Calculated properties

rMS-RPBEl gives a neutral Pd vacancy in YPd4Ga8 (C2/m) (26-atom cell) an average DOS within approximately ±0.4 eV of the Fermi level of 0.328 states/eV per atom.
hybrid DFT (HSE06) gives Au substituting for Co (6-fold site) in Hf4Co7Si6 (Im-3m) (1 in 14) (remark: doubtful: it includes the strain energy of another functional's geometry) a ΔE_sub of 1.0 eV.
DFT (r2SCAN) gives SrNiIn₄ (Cmcm) an average DOS within approximately ±0.4 eV of the Fermi level of 0.388 states/eV per atom.
rVV10 gives a sheet of ZrPt2Se4Te2 (Cm) (1 layer) a cleavage energy of 0.5 J m⁻².